Simulation summary

formula & space group & functional & volume [Å³/atom] \\
\hline
AsF$_8$Sc & Pmn2$_1$ & r2SCAN+rVV10 & 15 \\
InO$_4$Ru & Pnc2 & r²SCAN & 12 \\